Relaxed structures from a DFT study of the etch step (*Si)2(*SiBr)SiBr + H2O(g) → (*Si)2(*SiBr)Si(OH) + HBr(g) (H2O replacing Br) on Si(100)-(2×1), with one Br on each dimer atom

They can include metastable forms, forms that only their symmetry keeps from distorting, and reference structures, such as a clean host or a free molecule. Many lattices were held, and may come from another functional. Learned potentials proposed many of the starting structures, and made any amorphous part.

A slab (8 Br, 18 H, 1 O and 56 Si atoms), relaxed in r2SCAN+rVV10 with the first 32 atoms held:
83
Lattice="10.8715 0 0 0 10.8715 0 0 0 27.5" pbc="T T F"
H 0.806 0.806 6.004
H 6.24 0.804 6
H 1.912 1.912 6.004
H 7.349 1.914 6
H 3.524 3.524 6.004
H 8.958 3.522 6
H 4.63 4.63 6.004
H 10.067 4.632 6
H 0.804 6.24 6
H 6.242 6.242 6.004
H 1.914 7.349 6
H 7.348 7.348 6.004
H 3.522 8.958 6
H 8.959 8.959 6.004
H 4.632 10.067 6
H 10.066 10.066 6.004
Si 0 0 6.927
Si 5.436 0 6.927
Si 2.718 2.718 6.927
Si 8.154 2.718 6.927
Si 0 5.436 6.927
Si 5.436 5.436 6.927
Si 2.718 8.154 6.927
Si 8.154 8.154 6.927
Si 4.077 1.359 8.286
Si 9.513 1.359 8.286
Si 1.359 4.077 8.286
Si 6.795 4.077 8.286
Si 4.077 6.795 8.286
Si 9.513 6.795 8.286
Si 1.359 9.513 8.286
Si 6.795 9.513 8.286
Si 8.131 0.022 9.64
Si 5.461 2.69 9.639
Si 10.85 2.74 9.641
Si 8.178 5.412 9.64
Si 2.696 5.457 9.639
Si 0.018 8.133 9.642
Si 5.414 8.177 9.639
Si 2.738 10.856 9.643
Si 1.36 1.368 10.926
Si 4.078 4.07 10.909
Si 6.796 6.794 10.912
Si 9.507 9.514 10.922
Si 6.798 1.356 11.078
Si 9.512 4.073 11.077
Si 1.357 6.793 11.069
Si 4.081 9.52 11.07
Si 10.87 0.003 12.239
Si 2.724 2.728 12.248
Si 5.447 5.419 12.22
Si 8.144 8.153 12.242
Si 5.438 0.001 12.479
Si 8.157 2.711 12.478
Si 0 5.432 12.468
Si 2.72 8.158 12.451
Si 9.58 1.286 13.734
Si 4.018 1.432 13.727
Si 1.427 4.021 13.731
Si 6.727 4.133 13.721
Si 4.14 6.715 13.67
Si 9.447 6.859 13.708
Si 6.859 9.446 13.739
Si 1.299 9.578 13.705
Si 2.219 0.5 14.92
Si 0.515 2.212 14.927
Si 4.911 3.248 14.933
Si 3.209 4.967 14.943
Si 7.657 5.931 14.92
Si 5.926 7.616 14.897
Si 10.389 8.641 14.919
Si 8.672 10.347 14.942
O 2.792 5.424 16.48
H 3.391 6.063 16.896
Br 0.058 2.76 17.029
Br 8.186 5.437 17.018
Br 0.114 8.043 16.972
Br 5.262 7.979 17.012
Br 2.739 10.846 17.014
Br 8.122 10.831 17.04
Br 5.38 2.795 17.062
H 1.656 5.205 18.119
Br 1.219 5.449 19.463

A slab (8 Br, 18 H, 1 O and 56 Si atoms), relaxed in r2SCAN+rVV10 with the first 32 atoms held:
83
Lattice="10.8715 0 0 0 10.8715 0 0 0 27.5" pbc="T T F"
H 0.806 0.806 6.004
H 6.24 0.804 6
H 1.912 1.912 6.004
H 7.349 1.914 6
H 3.524 3.524 6.004
H 8.958 3.522 6
H 4.63 4.63 6.004
H 10.067 4.632 6
H 0.804 6.24 6
H 6.242 6.242 6.004
H 1.914 7.349 6
H 7.348 7.348 6.004
H 3.522 8.958 6
H 8.959 8.959 6.004
H 4.632 10.067 6
H 10.066 10.066 6.004
Si 0 0 6.927
Si 5.436 0 6.927
Si 2.718 2.718 6.927
Si 8.154 2.718 6.927
Si 0 5.436 6.927
Si 5.436 5.436 6.927
Si 2.718 8.154 6.927
Si 8.154 8.154 6.927
Si 4.077 1.359 8.286
Si 9.513 1.359 8.286
Si 1.359 4.077 8.286
Si 6.795 4.077 8.286
Si 4.077 6.795 8.286
Si 9.513 6.795 8.286
Si 1.359 9.513 8.286
Si 6.795 9.513 8.286
Si 8.131 0.022 9.64
Si 5.458 2.696 9.64
Si 10.849 2.741 9.641
Si 8.176 5.414 9.64
Si 2.696 5.458 9.64
Si 0.022 8.132 9.64
Si 5.414 8.176 9.641
Si 2.74 10.85 9.64
Si 1.359 1.359 10.916
Si 4.077 4.077 10.916
Si 6.795 6.795 10.917
Si 9.512 9.512 10.917
Si 6.795 1.359 11.075
Si 9.512 4.078 11.075
Si 1.359 6.795 11.074
Si 4.077 9.513 11.074
Si -0.001 0.001 12.235
Si 2.718 2.718 12.235
Si 5.436 5.435 12.236
Si 8.153 8.154 12.238
Si 5.436 0 12.472
Si 8.153 2.719 12.471
Si 10.87 5.437 12.472
Si 2.717 8.154 12.47
Si 9.577 1.293 13.716
Si 4.011 1.426 13.717
Si 1.423 4.011 13.715
Si 6.728 4.144 13.719
Si 4.144 6.732 13.715
Si 9.445 6.862 13.72
Si 6.86 9.447 13.72
Si 1.29 9.577 13.716
Si 2.211 0.504 14.92
Si 0.504 2.213 14.923
Si 4.928 3.226 14.926
Si 3.222 4.935 14.919
Si 7.648 5.94 14.93
Si 5.94 7.649 14.928
Si 10.365 8.661 14.929
Si 8.657 10.37 14.928
Br 8.144 0.032 17.02
Br 0.01 2.738 17.023
Br 5.414 2.715 17.032
Br 8.16 5.413 17.023
Br 2.705 5.462 17.017
Br 0.009 8.146 17.025
Br 5.423 8.166 17.023
Br 2.732 10.847 17.017
H 2.916 3.136 18.626
H 2.17 1.987 19.27
O 2.664 2.784 19.487

A slab (8 Br, 18 H, 1 O and 56 Si atoms), relaxed in r2SCAN+rVV10 with the first 32 atoms held:
83
Lattice="10.8715 0 0 0 10.8715 0 0 0 27.5" pbc="T T F"
H 0.806 0.806 6.004
H 6.24 0.804 6
H 1.912 1.912 6.004
H 7.349 1.914 6
H 3.524 3.524 6.004
H 8.958 3.522 6
H 4.63 4.63 6.004
H 10.067 4.632 6
H 0.804 6.24 6
H 6.242 6.242 6.004
H 1.914 7.349 6
H 7.348 7.348 6.004
H 3.522 8.958 6
H 8.959 8.959 6.004
H 4.632 10.067 6
H 10.066 10.066 6.004
Si 0 0 6.927
Si 5.436 0 6.927
Si 2.718 2.718 6.927
Si 8.154 2.718 6.927
Si 0 5.436 6.927
Si 5.436 5.436 6.927
Si 2.718 8.154 6.927
Si 8.154 8.154 6.927
Si 4.077 1.359 8.286
Si 9.513 1.359 8.286
Si 1.359 4.077 8.286
Si 6.795 4.077 8.286
Si 4.077 6.795 8.286
Si 9.513 6.795 8.286
Si 1.359 9.513 8.286
Si 6.795 9.513 8.286
Si 8.131 0.022 9.641
Si 5.457 2.696 9.64
Si 10.85 2.74 9.64
Si 8.176 5.413 9.641
Si 2.695 5.458 9.641
Si 0.022 8.132 9.64
Si 5.414 8.175 9.64
Si 2.741 10.849 9.641
Si 1.359 1.359 10.915
Si 4.077 4.077 10.917
Si 6.795 6.795 10.917
Si 9.513 9.512 10.917
Si 6.794 1.36 11.074
Si 9.514 4.077 11.075
Si 1.358 6.796 11.075
Si 4.078 9.511 11.075
Si 0 0.001 12.235
Si 2.717 2.718 12.235
Si 5.436 5.436 12.236
Si 8.155 8.153 12.237
Si 5.436 0 12.47
Si 8.154 2.718 12.47
Si 0 5.436 12.472
Si 2.716 8.155 12.471
Si 9.577 1.291 13.716
Si 4.008 1.422 13.714
Si 1.425 4.01 13.717
Si 6.732 4.147 13.717
Si 4.139 6.726 13.717
Si 9.447 6.862 13.721
Si 6.864 9.45 13.717
Si 1.294 9.582 13.717
Si 2.208 0.51 14.929
Si 0.498 2.216 14.925
Si 4.933 3.22 14.914
Si 3.223 4.926 14.93
Si 7.648 5.945 14.933
Si 5.938 7.652 14.916
Si 10.373 8.657 14.926
Si 8.663 10.365 14.931
Br 2.713 0.013 17.03
Br 5.476 2.671 17.002
Br 10.836 2.748 17.011
Br 2.732 5.418 17.037
Br 8.129 5.452 17.043
Br 0.039 8.133 17.012
Br 5.401 8.205 17.005
Br 8.163 10.87 17.032
H 5.737 6.116 18.839
H 5.178 4.714 18.87
O 5.454 5.429 19.453

A slab (8 Br, 18 H, 1 O and 56 Si atoms), relaxed in r2SCAN+rVV10 with the first 32 atoms held:
83
Lattice="10.8715 0 0 0 10.8715 0 0 0 27.5" pbc="T T F"
H 0.806 0.806 6.004
H 6.24 0.804 6
H 1.912 1.912 6.004
H 7.349 1.914 6
H 3.524 3.524 6.004
H 8.958 3.522 6
H 4.63 4.63 6.004
H 10.067 4.632 6
H 0.804 6.24 6
H 6.242 6.242 6.004
H 1.914 7.349 6
H 7.348 7.348 6.004
H 3.522 8.958 6
H 8.959 8.959 6.004
H 4.632 10.067 6
H 10.066 10.066 6.004
Si 0 0 6.927
Si 5.436 0 6.927
Si 2.718 2.718 6.927
Si 8.154 2.718 6.927
Si 0 5.436 6.927
Si 5.436 5.436 6.927
Si 2.718 8.154 6.927
Si 8.154 8.154 6.927
Si 4.077 1.359 8.286
Si 9.513 1.359 8.286
Si 1.359 4.077 8.286
Si 6.795 4.077 8.286
Si 4.077 6.795 8.286
Si 9.513 6.795 8.286
Si 1.359 9.513 8.286
Si 6.795 9.513 8.286
Si 8.135 0.018 9.641
Si 5.459 2.696 9.635
Si 10.85 2.745 9.644
Si 8.179 5.418 9.633
Si 2.693 5.461 9.645
Si 0.021 8.133 9.648
Si 5.409 8.174 9.645
Si 2.736 10.845 9.631
Si 1.357 1.346 10.907
Si 4.079 4.073 10.911
Si 6.802 6.793 10.913
Si 9.51 9.512 10.931
Si 6.796 1.36 11.065
Si 9.529 4.11 11.074
Si 1.355 6.797 11.088
Si 4.046 9.498 11.075
Si 2.722 2.7 12.214
Si 5.446 5.43 12.225
Si 8.155 8.142 12.25
Si 0.007 10.87 12.248
Si 8.165 2.742 12.435
Si 5.416 10.862 12.434
Si 0.007 5.459 12.512
Si 2.692 8.15 12.509
Si 9.585 1.34 13.682
Si 4.009 1.402 13.694
Si 1.462 3.996 13.7
Si 6.75 4.142 13.702
Si 4.156 6.709 13.707
Si 6.822 9.447 13.679
Si 9.456 6.903 13.782
Si 1.249 9.57 13.777
Si 4.908 3.238 14.835
Si 8.564 10.47 14.845
Si 2.212 0.501 14.923
Si 0.524 2.223 14.913
Si 7.647 5.942 14.927
Si 5.936 7.646 14.917
Si 3.173 4.999 14.98
Si 10.248 8.779 15.01
Br 1.445 6.53 15.874
Br 7.888 0.308 16.843
O 3.511 4.978 16.81
Br 5.396 2.663 17.011
Br 0.113 2.804 17.033
Br 8.148 5.388 17.026
Br 5.384 8.12 17.026
Br 2.734 10.83 17.02
H 4.043 4.225 17.2
Br 10.344 8.678 17.25
H 2.814 5.354 17.378

A slab (8 Br, 18 H, 1 O and 56 Si atoms), relaxed in r2SCAN+rVV10 with the first 32 atoms held:
83
Lattice="10.8715 0 0 0 10.8715 0 0 0 27.5" pbc="T T F"
H 0.806 0.806 6.004
H 6.24 0.804 6
H 1.912 1.912 6.004
H 7.349 1.914 6
H 3.524 3.524 6.004
H 8.958 3.522 6
H 4.63 4.63 6.004
H 10.067 4.632 6
H 0.804 6.24 6
H 6.242 6.242 6.004
H 1.914 7.349 6
H 7.348 7.348 6.004
H 3.522 8.958 6
H 8.959 8.959 6.004
H 4.632 10.067 6
H 10.066 10.066 6.004
Si 0 0 6.927
Si 5.436 0 6.927
Si 2.718 2.718 6.927
Si 8.154 2.718 6.927
Si 0 5.436 6.927
Si 5.436 5.436 6.927
Si 2.718 8.154 6.927
Si 8.154 8.154 6.927
Si 4.077 1.359 8.286
Si 9.513 1.359 8.286
Si 1.359 4.077 8.286
Si 6.795 4.077 8.286
Si 4.077 6.795 8.286
Si 9.513 6.795 8.286
Si 1.359 9.513 8.286
Si 6.795 9.513 8.286
Si 8.138 0.014 9.642
Si 5.452 2.699 9.642
Si 10.851 2.746 9.644
Si 8.182 5.415 9.632
Si 2.693 5.458 9.644
Si 0.02 8.129 9.645
Si 5.416 8.171 9.645
Si 2.733 10.855 9.631
Si 1.359 1.358 10.916
Si 4.058 4.065 10.926
Si 6.812 6.79 10.916
Si 9.504 9.496 10.932
Si 6.806 1.366 11.061
Si 9.538 4.115 11.075
Si 1.346 6.782 11.082
Si 4.054 9.51 11.057
Si 5.448 5.422 12.218
Si 0.003 10.864 12.231
Si 2.672 2.736 12.261
Si 8.17 8.119 12.271
Si 8.185 2.741 12.435
Si 5.426 10.867 12.421
Si -0.001 5.461 12.534
Si 2.687 8.159 12.465
Si 9.601 1.33 13.68
Si 4.011 1.404 13.667
Si 6.782 4.155 13.7
Si 4.168 6.763 13.669
Si 6.834 9.451 13.664
Si 1.261 9.569 13.742
Si 1.397 4.029 13.825
Si 9.475 6.895 13.844
Si 4.979 3.191 14.84
Si 3.337 4.902 14.788
Si 8.566 10.468 14.844
Si 2.251 0.473 14.901
Si 5.938 7.666 14.912
Si 0.531 2.151 14.97
Si 7.63 5.953 14.959
Si 10.283 8.799 15.014
Br 0.38 5.691 16.158
O 3.175 5.25 16.518
H 2.131 5.427 16.693
Br 7.743 0.281 16.8
Br 5.352 8.096 17.015
Br 2.899 10.789 16.953
Br 0.016 2.34 17.125
Br 5.169 2.861 17.079
H 3.586 4.565 17.097
Br 7.907 5.376 17.086
Br 10.61 8.833 17.217

A slab (8 Br, 18 H, 1 O and 56 Si atoms), relaxed in r2SCAN+rVV10 with the first 32 atoms held:
83
Lattice="10.8715 0 0 0 10.8715 0 0 0 27.5" pbc="T T F"
H 0.806 0.806 6.004
H 6.24 0.804 6
H 1.912 1.912 6.004
H 7.349 1.914 6
H 3.524 3.524 6.004
H 8.958 3.522 6
H 4.63 4.63 6.004
H 10.067 4.632 6
H 0.804 6.24 6
H 6.242 6.242 6.004
H 1.914 7.349 6
H 7.348 7.348 6.004
H 3.522 8.958 6
H 8.959 8.959 6.004
H 4.632 10.067 6
H 10.066 10.066 6.004
Si 0 0 6.927
Si 5.436 0 6.927
Si 2.718 2.718 6.927
Si 8.154 2.718 6.927
Si 0 5.436 6.927
Si 5.436 5.436 6.927
Si 2.718 8.154 6.927
Si 8.154 8.154 6.927
Si 4.077 1.359 8.286
Si 9.513 1.359 8.286
Si 1.359 4.077 8.286
Si 6.795 4.077 8.286
Si 4.077 6.795 8.286
Si 9.513 6.795 8.286
Si 1.359 9.513 8.286
Si 6.795 9.513 8.286
Si 8.132 0.022 9.641
Si 5.461 2.69 9.639
Si 10.85 2.74 9.642
Si 8.178 5.412 9.64
Si 2.696 5.457 9.639
Si 0.017 8.134 9.642
Si 5.414 8.177 9.639
Si 2.737 10.856 9.643
Si 1.359 1.366 10.927
Si 4.077 4.069 10.909
Si 6.797 6.795 10.912
Si 9.508 9.515 10.924
Si 6.797 1.356 11.079
Si 9.511 4.073 11.077
Si 1.356 6.794 11.069
Si 4.08 9.521 11.07
Si 10.869 0.004 12.244
Si 2.722 2.726 12.247
Si 5.446 5.42 12.218
Si 8.143 8.155 12.244
Si 5.438 0.001 12.481
Si 8.156 2.711 12.479
Si -0.001 5.434 12.468
Si 2.719 8.16 12.451
Si 9.577 1.288 13.739
Si 4.016 1.431 13.727
Si 1.425 4.019 13.727
Si 6.725 4.134 13.719
Si 4.141 6.717 13.668
Si 9.446 6.861 13.71
Si 6.859 9.448 13.743
Si 1.297 9.577 13.709
Si 2.218 0.499 14.923
Si 0.515 2.212 14.929
Si 4.907 3.251 14.929
Si 3.204 4.97 14.937
Si 7.655 5.932 14.919
Si 5.925 7.617 14.898
Si 10.386 8.642 14.925
Si 8.67 10.351 14.949
O 2.777 5.427 16.469
H 3.379 6.055 16.898
Br 0.066 2.773 17.031
Br 8.182 5.432 17.016
Br 0.106 8.045 16.98
Br 5.259 7.977 17.012
Br 2.738 10.848 17.018
Br 8.127 10.842 17.047
Br 5.385 2.794 17.055
H 1.632 5.223 18.14
Br 1.285 5.504 19.501

A slab (8 Br, 18 H, 1 O and 56 Si atoms), relaxed in r2SCAN+rVV10 with the first 32 atoms held:
83
Lattice="10.8715 0 0 0 10.8715 0 0 0 27.5" pbc="T T F"
H 0.806 0.806 6.004
H 6.24 0.804 6
H 1.912 1.912 6.004
H 7.349 1.914 6
H 3.524 3.524 6.004
H 8.958 3.522 6
H 4.63 4.63 6.004
H 10.067 4.632 6
H 0.804 6.24 6
H 6.242 6.242 6.004
H 1.914 7.349 6
H 7.348 7.348 6.004
H 3.522 8.958 6
H 8.959 8.959 6.004
H 4.632 10.067 6
H 10.066 10.066 6.004
Si 0 0 6.927
Si 5.436 0 6.927
Si 2.718 2.718 6.927
Si 8.154 2.718 6.927
Si 0 5.436 6.927
Si 5.436 5.436 6.927
Si 2.718 8.154 6.927
Si 8.154 8.154 6.927
Si 4.077 1.359 8.286
Si 9.513 1.359 8.286
Si 1.359 4.077 8.286
Si 6.795 4.077 8.286
Si 4.077 6.795 8.286
Si 9.513 6.795 8.286
Si 1.359 9.513 8.286
Si 6.795 9.513 8.286
Si 8.132 0.022 9.64
Si 5.458 2.696 9.641
Si 10.85 2.74 9.641
Si 8.176 5.414 9.64
Si 2.696 5.458 9.64
Si 0.022 8.131 9.641
Si 5.414 8.176 9.64
Si 2.74 10.85 9.64
Si 1.359 1.359 10.917
Si 4.077 4.077 10.917
Si 6.795 6.796 10.916
Si 9.513 9.512 10.917
Si 6.795 1.359 11.074
Si 9.512 4.077 11.074
Si 1.359 6.795 11.075
Si 4.076 9.512 11.075
Si 0 0 12.237
Si 2.717 2.718 12.236
Si 5.436 5.437 12.235
Si 8.154 8.154 12.237
Si 5.436 0 12.471
Si 8.154 2.717 12.47
Si 0 5.436 12.471
Si 2.717 8.154 12.472
Si 9.579 1.293 13.717
Si 4.008 1.422 13.717
Si 1.423 4.009 13.718
Si 6.728 4.142 13.714
Si 4.144 6.729 13.717
Si 9.448 6.862 13.717
Si 6.862 9.448 13.718
Si 1.291 9.578 13.718
Si 2.211 0.502 14.928
Si 0.504 2.212 14.929
Si 4.929 3.221 14.922
Si 3.223 4.93 14.921
Si 7.65 5.939 14.921
Si 5.944 7.648 14.924
Si 10.365 8.659 14.928
Si 8.658 10.37 14.928
Br 8.144 0.021 17.021
Br 5.452 2.706 17.019
Br 10.859 2.733 17.023
Br 8.157 5.414 17.021
Br 2.709 5.459 17.019
Br 0 8.142 17.025
Br 5.442 8.157 17.029
Br 2.73 10.849 17.02
H 5.789 5.784 18.652
H 4.783 4.794 19.198
O 5.46 5.417 19.48

A slab (8 Br, 18 H, 1 O and 56 Si atoms), relaxed in r2SCAN+rVV10 with the first 32 atoms held:
83
Lattice="10.8715 0 0 0 10.8715 0 0 0 27.5" pbc="T T F"
H 0.806 0.806 6.004
H 6.24 0.804 6
H 1.912 1.912 6.004
H 7.349 1.914 6
H 3.524 3.524 6.004
H 8.958 3.522 6
H 4.63 4.63 6.004
H 10.067 4.632 6
H 0.804 6.24 6
H 6.242 6.242 6.004
H 1.914 7.349 6
H 7.348 7.348 6.004
H 3.522 8.958 6
H 8.959 8.959 6.004
H 4.632 10.067 6
H 10.066 10.066 6.004
Si 0 0 6.927
Si 5.436 0 6.927
Si 2.718 2.718 6.927
Si 8.154 2.718 6.927
Si 0 5.436 6.927
Si 5.436 5.436 6.927
Si 2.718 8.154 6.927
Si 8.154 8.154 6.927
Si 4.077 1.359 8.286
Si 9.513 1.359 8.286
Si 1.359 4.077 8.286
Si 6.795 4.077 8.286
Si 4.077 6.795 8.286
Si 9.513 6.795 8.286
Si 1.359 9.513 8.286
Si 6.795 9.513 8.286
Si 8.13 0.027 9.639
Si 5.457 2.698 9.642
Si 10.846 2.741 9.64
Si 8.174 5.413 9.641
Si 2.699 5.457 9.642
Si 0.028 8.129 9.639
Si 5.415 8.173 9.641
Si 2.742 10.844 9.64
Si 1.354 1.353 10.908
Si 4.078 4.077 10.925
Si 6.793 6.79 10.92
Si 9.517 9.518 10.902
Si 6.793 1.364 11.077
Si 9.508 4.076 11.076
Si 1.364 6.793 11.078
Si 4.078 9.506 11.077
Si 2.708 2.708 12.226
Si 8.163 8.162 12.212
Si -0.001 10.87 12.232
Si 5.437 5.433 12.255
Si 8.144 2.726 12.481
Si 10.867 5.437 12.468
Si 2.728 8.143 12.482
Si 5.439 10.867 12.467
Si 9.573 1.292 13.711
Si 4.005 1.418 13.704
Si 1.418 4.003 13.707
Si 9.434 6.866 13.696
Si 6.869 9.433 13.698
Si 1.294 9.572 13.71
Si 6.729 4.157 13.751
Si 4.158 6.725 13.751
Si 2.204 0.5 14.918
Si 0.501 2.202 14.917
Si 4.923 3.202 14.928
Si 3.205 4.917 14.928
Si 10.363 8.659 14.909
Si 8.658 10.363 14.913
Si 7.675 5.95 14.961
Si 5.952 7.671 14.962
Br 8.598 5.287 16.868
Br 5.282 8.581 16.869
Br 2.612 0.032 17.05
Br 5.462 2.415 16.955
Br 0.031 2.603 17.05
Br 2.424 5.45 16.96
Br 10.865 8.212 17.026
Br 8.21 10.853 17.032
O 5.637 5.625 17.413
H 5.819 4.712 17.67
H 4.717 5.773 17.668

A slab (8 Br, 18 H, 1 O and 56 Si atoms), relaxed in r2SCAN+rVV10 with the first 32 atoms held:
83
Lattice="10.8715 0 0 0 10.8715 0 0 0 27.5" pbc="T T F"
H 0.806 0.806 6.004
H 6.24 0.804 6
H 1.912 1.912 6.004
H 7.349 1.914 6
H 3.524 3.524 6.004
H 8.958 3.522 6
H 4.63 4.63 6.004
H 10.067 4.632 6
H 0.804 6.24 6
H 6.242 6.242 6.004
H 1.914 7.349 6
H 7.348 7.348 6.004
H 3.522 8.958 6
H 8.959 8.959 6.004
H 4.632 10.067 6
H 10.066 10.066 6.004
Si 0 0 6.927
Si 5.436 0 6.927
Si 2.718 2.718 6.927
Si 8.154 2.718 6.927
Si 0 5.436 6.927
Si 5.436 5.436 6.927
Si 2.718 8.154 6.927
Si 8.154 8.154 6.927
Si 4.077 1.359 8.286
Si 9.513 1.359 8.286
Si 1.359 4.077 8.286
Si 6.795 4.077 8.286
Si 4.077 6.795 8.286
Si 9.513 6.795 8.286
Si 1.359 9.513 8.286
Si 6.795 9.513 8.286
Si 8.131 0.022 9.641
Si 5.458 2.696 9.64
Si 10.85 2.74 9.64
Si 8.176 5.413 9.641
Si 2.696 5.458 9.64
Si 0.022 8.132 9.64
Si 5.414 8.176 9.64
Si 2.74 10.849 9.641
Si 1.358 1.359 10.917
Si 4.076 4.076 10.916
Si 6.795 6.795 10.916
Si 9.513 9.512 10.917
Si 6.794 1.359 11.074
Si 9.513 4.076 11.074
Si 1.359 6.795 11.075
Si 4.077 9.512 11.074
Si 0 0 12.237
Si 2.717 2.718 12.236
Si 5.435 5.436 12.234
Si 8.154 8.154 12.237
Si 5.436 -0.001 12.471
Si 8.155 2.717 12.47
Si 0 5.435 12.471
Si 2.717 8.154 12.471
Si 9.578 1.292 13.718
Si 4.007 1.422 13.716
Si 1.423 4.009 13.719
Si 6.73 4.144 13.714
Si 4.141 6.727 13.716
Si 9.447 6.861 13.717
Si 6.863 9.449 13.718
Si 1.293 9.58 13.718
Si 2.21 0.505 14.93
Si 0.501 2.214 14.928
Si 4.931 3.221 14.917
Si 3.223 4.928 14.926
Si 7.648 5.942 14.924
Si 5.94 7.65 14.92
Si 10.37 8.657 14.927
Si 8.661 10.366 14.931
Br 8.149 0.002 17.028
Br 5.462 2.689 17.012
Br 10.847 2.733 17.02
Br 2.724 5.428 17.031
Br 8.155 5.427 17.024
Br 0.026 8.133 17.016
Br 5.409 8.174 17.015
Br 2.723 10.868 17.027
H 5.098 4.828 18.807
H 5.954 6.063 18.962
O 5.471 5.41 19.479
